transition-state theory on ωB97M-V//r2SCAN+rVV10 predicts that the reaction O-H* + SiMe3(NC4H8) → O-SiMe2(NC4H8)* + CH4 (first ligand exchange) on silanol-terminated SiO$_{2}$(101) in the α-cristobalite structure, α$_{OH}$ = 4.9 OH/nm² (single silanols only) (1.63 nm² surface cell) (remark: r2SCAN+rVV10 missed its lab check on barriers) has a common logarithm of the rate constant in s⁻¹ for the adsorbed reactant to cross the barrier at 100 °C of -13.8, a common logarithm of the rate constant in s⁻¹ for the adsorbed reactant to cross the barrier at 200 °C of -8.4, a common logarithm of the rate constant in s⁻¹ for the adsorbed reactant to cross the barrier at 300 °C of -5.0 and a common logarithm of the rate constant in s⁻¹ for the adsorbed reactant to cross the barrier at 400 °C of -2.5.

transition-state theory on HSE06-D3(BJ)//r2SCAN+rVV10 gives the reaction Si-H* + MoO2Cl2 → Si-MoO2Cl* + HCl (ligand exchange on a hydrogen-ended surface) on Si(100)-(2×1), with one H on each dimer atom (1.18 nm² cell) (remark: not checked against measurements) a common logarithm of the rate constant in s⁻¹ for the adsorbed reactant to cross the barrier at 300 °C of 2.5 and a common logarithm of the rate constant in s⁻¹ for the adsorbed reactant to cross the barrier at 400 °C of 4.1.

transition-state theory on r2SCAN+rVV10 predicts that the reaction H* + H* → H2(g) (recombinative desorption) with one atom from each of two neighbouring top atoms that aren't dimerised (GeH-H and GeH-H) on H-covered Si(001)-2×1, with its top three layers of Ge (2.36 nm² surface cell) (remark: this method missed its lab check on barriers; a lower path may exist) has a decadic logarithm of the kinetic constant for passing over the barrier, k in s⁻¹, at 400 °C of -0.4, a decadic logarithm of the kinetic constant for passing over the barrier, k in s⁻¹, at 600 °C of 3.3, a decadic logarithm of the kinetic constant for passing over the barrier, k in s⁻¹, at 800 °C of 5.6 and a decadic logarithm of the kinetic constant for passing over the barrier, k in s⁻¹, at 1000 °C of 7.2.

transition-state theory on rev-vdW-DF2//r2SCAN+rVV10 gives the reaction N-H* + AlCl3 → N-AlCl2* + HCl (first ligand exchange) on beta-Si$_{3}$N$_{4}$ (0001) surface, 6.0 NH$_{2}$/nm² + 6.0 NH/nm² (1.50 nm² surface cell) (remark: r2SCAN+rVV10 missed its lab check on barriers; the products lie above the transition state; the saddle may be that of another motion) a common logarithm of the rate constant in s⁻¹ for the adsorbed reactant to cross the barrier at 100 °C of -3.6, a common logarithm of the rate constant in s⁻¹ for the adsorbed reactant to cross the barrier at 200 °C of -0.1, a common logarithm of the rate constant in s⁻¹ for the adsorbed reactant to cross the barrier at 300 °C of 2.2 and a common logarithm of the rate constant in s⁻¹ for the adsorbed reactant to cross the barrier at 400 °C of 3.9.

transition-state theory on r2SCAN+rVV10 gives the reaction H* + H* → H2(g) (recombinative desorption) at the two atoms of one dimer (Ge-H and Ge-H) on otherwise clean Ge(001)-2×1 under +1.5% in-plane strain (2.64 nm² surface cell) (remark: this method missed its lab check on barriers) a decadic logarithm of the kinetic constant for passing over the barrier, k in s⁻¹, at 300 °C of -2.6, a decadic logarithm of the kinetic constant for passing over the barrier, k in s⁻¹, at 400 °C of -0.1 and a decadic logarithm of the kinetic constant for passing over the barrier, k in s⁻¹, at 500 °C of 1.7.

transition-state theory on r2SCAN+rVV10 gives the reaction SiH2Cl* + H* → SiH2* + HCl(g) (elimination from an adsorbed fragment; the group's Cl leaves with the other site's H, and its Si atom bonds to that site) at two neighbouring atoms of a step's edge (Si-SiH2Cl and Si-H) on otherwise H-covered 4H-SiC(000-1) with bilayer steps (2.62 nm² cell) (remark: not checked against measurements) a decadic logarithm of the kinetic constant for passing over the barrier, k in s⁻¹, at 1100 °C of 4.3, a decadic logarithm of the kinetic constant for passing over the barrier, k in s⁻¹, at 1350 °C of 5.7 and a decadic logarithm of the kinetic constant for passing over the barrier, k in s⁻¹, at 1600 °C of 6.8.

transition-state theory on RPBE//r2SCAN+rVV10 predicts that the reaction H* + H* → H2(g) (recombinative desorption) at the two atoms of one dimer (Si-H and Si-H) on H/Si(001)-(2×1) with one subsurface Sb atom under the active site (2.36 nm² surface cell) (remark: r2SCAN+rVV10 missed its lab check on barriers; its electronic state is in doubt) has a decadic logarithm of the kinetic constant for passing over the barrier, k in s⁻¹, at 400 °C of -1.1, a decadic logarithm of the kinetic constant for passing over the barrier, k in s⁻¹, at 600 °C of 2.4, a decadic logarithm of the kinetic constant for passing over the barrier, k in s⁻¹, at 800 °C of 4.5 and a decadic logarithm of the kinetic constant for passing over the barrier, k in s⁻¹, at 1000 °C of 6.0.

transition-state theory on HSE06-D3(BJ)//r2SCAN+rVV10 predicts that the etch step *AlF + *N + HF(g) + H2O(g) → *AlF-F + *N-H + H2O(g) (HF splitting its H-F bond over AlF and N, with H2O as the proton's relay) on AlN(10-10) surface with one terminal Al-F bond per top-layer Al and one terminal N-H bond per top-layer N (0.93 nm² surface cell) (remark: not checked against measurements; the products lie above the transition state) has a log10 of the rate constant in s⁻¹ for passage from the adsorbed state through the TS at 25 °C of -29.5, a log10 of the rate constant in s⁻¹ for passage from the adsorbed state through the TS at 250 °C of -12.4 and a log10 of the rate constant in s⁻¹ for passage from the adsorbed state through the TS at 600 °C of -3.3.